Calculated properties

B3LYP-D4/C-PCM with 12 explicit outer waters run on aqueous [Fe(NO3)(H2O)5]²⁺, pentagonal bipyramidal, sextet, ligand bound by 2 O; ligand, in any protonation state: nitrate finished: average Fe–O bond distance to the ligand = 2.298 Å, mean Fe–O(water) bond distance = 2.056 Å, hydrogen-bond number N_HB (donor: solute, acceptor: outer waters) = 10, number of hydrogen bonds donated to the solute by outer-shell water molecules = 1